We ran r²SCAN+rVV10 on triclinic lithium calcium tin chloride (LiCaSnCl5) in P1 and found that its bulk modulus B is 13 GPa.
When BiSbTe4 in P3m1 (temperature: 600, bands: hse06, carriers: holes, doping: 19) is calculated with strained cells' stresses (r²SCAN), the longitudinal elastic constant supplied to AMSET is 37 GPa.
We ran r2SCAN on the (201) surface of Pt2SnO6 in C2/m and found that its IP is 6.85 eV.
When the (112) surface plane of tetragonal FeCoBe2 intermetallic in I4/mmm is calculated with r2SCAN, the work function φ is 5.05 eV.